HSE06 on r2SCAN geometries predicts that an O atom (bonded to 2 Ga and 1 Zn; 2.72 Å from the defect) at an O vacancy holding one H (charge +1; as H on metal; the missing O was bonded to 2 Ga and 1 Zn; nearest metals Ga at 1.7 Å, Ga at 1.8 Å, Zn at 3.4 Å, Ga at 3.9 Å and In at 3.9 Å) in low-density amorphous InGaZnO₄ (5.24 g/cm³) (remark: such values missed their lab check; a learned potential made the glass) has a NQCC C_Q for ¹⁷O of 4.68 MHz.